Calculated properties

[DFT-r2SCAN] CaSn6 in R-3m, no. 166: shear modulus = 26 GPa, Young's modulus = 64 GPa
[DFT-r2SCAN] Zn2Ga3Ge2 in R-3m, no. 166, treated as non-magnetic: volume = 19 Å³/atom
[DFT-r2SCAN] CoRh3O6 in R3: volume = 10 Å³/atom
[DFT-r2SCAN] Sr2GaSnN3 in Pnma: volume = 17 Å³/atom
[r2SCAN+rVV10] GaSn3As5 in P2_1, no. 4: volume = 24 Å³/atom
[r2SCAN+rVV10] Cu2Mo2O5 in Pmma, no. 51: net moment = 0.0 μB/atom
[DFT-r2SCAN] Sr5GeP2 in P2_12_12_1, no. 19: net moment = 0.0 μB/atom
[r2SCAN+rVV10] Na2MgAs2 in P4/mbm, no. 127: density = 3.30 g/cm³, cohesive energy = 2.58 eV/atom, states at Fermi level = 0.092 per eV per atom
[DFT-r2SCAN] Co7Si in Fm-3m, no. 225: density = 8.46 g/cm³, energy above competing phases = 53 meV/atom, cohesive energy = 4.79 eV/atom, states at Fermi level = 0.54 per eV per atom
[r2SCAN+U] LaNi2NO5 in P1, no. 1: density = 5.13 g/cm³, energy above competing phases = 62 meV/atom
[DFT-r2SCAN] LaSn3Si3 in Pmma, no. 51: volume = 25 Å³/atom
[DFT-r2SCAN] V3(PO4)2 in C2/m, no. 12: calculated band gap = 2.3 eV
[DFT-r2SCAN] Zr2Nb3Sn3 in I4/m, no. 87: density = 8.27 g/cm³, energy above competing phases = 55 meV/atom, cohesive energy = 5.42 eV/atom, states at Fermi level = 0.70 per eV per atom
[r2SCAN+rVV10] MnAg6O2 in P-3m1, no. 164: energy of formation = -0.7 eV/atom
[DFT-r2SCAN] ZrRu2O5 in Pmn21: energy of formation = -2.0 eV/atom
[DFT-r2SCAN] CrCoAl2 in P4/mmm: volume = 13 Å³/atom
[DFT-r2SCAN] Cu2PtRuO5 in P2/m, no. 10: volume = 11 Å³/atom
[r2SCAN+rVV10] ordered ZnTe0.5Se0.5 in Pna2_1, no. 33: density = 5.56 g/cm³, energy above competing phases = 17 meV/atom, cohesive energy = 2.81 eV/atom
[DFT-r2SCAN] Y6Fe3Ni in P-6m2, no. 187: energy of formation = 0.0 eV/atom
[PET-MAD, harmonic, on a structure that the potential relaxed and DFT didn't] Pt3Zn5Sn2 in P6_3/mmc, no. 194: lowest optical phonon at Γ (negative if imaginary) by a learned potential = 15 cm⁻¹, highest phonon at Γ without the LO shift by a learned potential = 216 cm⁻¹, lowest phonon among the waves that double the cell (negative if imaginary) by a learned potential = 10 cm⁻¹, most imaginary phonon (negative, or 0 if there is none) by a learned potential = 0 cm⁻¹, top of the phonon spectrum by a learned potential = 230 cm⁻¹, mean phonon frequency by a learned potential = 124 cm⁻¹
[DFT-r2SCAN] Cr3PtN in P-4m2: net moment = 0.0 μB/atom
[DFT-r2SCAN] Y2FeSn4 in Amm2, no. 38: shear modulus = 28 GPa, Young's modulus = 74 GPa
[r2SCAN+rVV10] RuTaO5 in P-1, no. 2: density = 7.72 g/cm³, energy above competing phases = 21 meV/atom, cohesive energy = 6.27 eV/atom
[DFT-r2SCAN] MoMn3Al2Ge2 in P-4m2, no. 115: bulk modulus = 123 GPa